Calculated properties

monoclinic arsenic tritelluride, C$_\text{i}$ / r²SCAN+rVV10 (remark: the spin is unsure; a lower state may be missing) / number of singly occupied orbitals in the -2 charge state: 0.0
ordered Sc$_{0.125}$Al$_{0.875}$N in Cm, monoclinic, K$_\text{i}$, chemically ordered alloy / r2SCAN (remark: a lower state may be missing) / number of singly occupied orbitals in the +1 charge state: 0.0 / number of singly occupied orbitals in the 0 charge state: 1
CuAu-ordered GaAlAs2 in P-4m2, Sr on Ga's site, an ordered alloy / r2SCAN / number of singly occupied orbitals in the 0 charge state: 1 / number of singly occupied orbitals in the -1 charge state: 0.0
cubic scandia, Ru$_\text{i}$ / r2SCAN (remark: the spin is unsure; a lower state may be missing) / number of singly occupied orbitals in the +3 charge state: 1 / number of singly occupied orbitals in the +2 charge state: 0.0 / number of singly occupied orbitals in the +1 charge state: 1 / number of singly occupied orbitals in the 0 charge state: 0.0 / on-site magnetic moment of Ru in the +3 charge state, integrated over the PAW sphere: 0.81 μB / on-site magnetic moment of Ru in the +1 charge state, integrated over the PAW sphere: 0.80 μB
silicon carbodiimide nitride in Aea2, orthorhombic, W$_\text{i}$ / r2SCAN (remark: the spin is unsure; a lower state may be missing) / number of singly occupied orbitals in the +3 charge state: 1 / number of singly occupied orbitals in the +2 charge state: 0.0 / number of singly occupied orbitals in the +1 charge state: 1 / number of singly occupied orbitals in the 0 charge state: 0.0 / number of singly occupied orbitals in the -1 charge state: 1 / number of singly occupied orbitals in the -3 charge state: 1
alpha-silicon nitride, Al$_\text{i}$ / r2SCAN (remark: the spin is unsure; a lower state may be missing) / number of singly occupied orbitals in the -5 charge state: 0.0
hafnon (hafnium orthosilicate), W$_\text{Si}$ / r2SCAN (remark: the spin is unsure) / number of singly occupied orbitals in the +2 charge state: 0.0 / number of singly occupied orbitals in the +1 charge state: 1 / number of singly occupied orbitals in the 0 charge state: 2 / number of singly occupied orbitals in the -1 charge state: 3 / number of singly occupied orbitals in the -3 charge state: 1 / number of singly occupied orbitals in the -4 charge state: 0.0
ordered Mg$_{0.125}$Zn$_{0.875}$Se in F-43m, cubic, Pd$_\text{Mg}$, chemically ordered alloy / r2SCAN (remark: the spin is unsure) / number of singly occupied orbitals in the 0 charge state: 2 / number of singly occupied orbitals in the -1 charge state: 1 / on-site magnetic moment of Pd in the 0 charge state, integrated over the PAW sphere: 0.92 μB / on-site magnetic moment of Pd in the -1 charge state, integrated over the PAW sphere: 0.60 μB
ordered Mg$_{0.75}$Cd$_{0.25}$Te in P-43m, cubic, Si$_\text{Cd}$, chemically ordered alloy / r²SCAN+rVV10 / number of singly occupied orbitals in the +2 charge state: 0.0 / number of singly occupied orbitals in the +1 charge state: 1 / number of singly occupied orbitals in the 0 charge state: 0.0 / number of singly occupied orbitals in the -1 charge state: 1 / on-site magnetic moment of Si in the +1 charge state, integrated over the PAW sphere: 0.17 μB / on-site magnetic moment of Si in the -1 charge state, integrated over the PAW sphere: 0.22 μB